| compound | symmetry | theory | field gradient Vzz (As) [×10²¹ V/m²] | field gradient's asymmetry (As) | quadrupole coupling size (As) [MHz] | highest NQR line (As) [MHz] |
|---|---|---|---|---|---|---|
| Bi4As2S3 | P-3m1 | r²SCAN+rVV10 | 1.16 | 0.00 | 8.72 | 4.36 |